compound; space group; case; functional; volume [Å^3/atom]
CuNbN2; R-3m; -; r²SCAN; 12
SrInAlF6; P312; -; rMS-RPBEl; 20
Ge4Sn4S2Te5Se; P2/m; -; r²SCAN; 27
NiCu6; C2/m; +1.5% uniaxial strain along [010]; GGA-PBEsol; 11